According to MACE-MPA-0 (machine-learned potential), Mn4GaAlC2 (space group P-6m2) has a V/N of 10.9 Å³/atom.

According to MACE-MPA-0 (machine-learned potential), PtAl (space group P4/mmm) has a V/N of 14.7 Å³/atom.

At the PET-MAD-S 1.6 (machine-learned potential) level, D022 VAl3 (space group I4/mmm) (+3.6% (001) biaxial strain) shows a V/N of 15.3 Å³/atom.

At the DFT (PBEsol) level, LiRu3Si2 (space group P6/mmm) shows a V/N of 15.3 Å³/atom.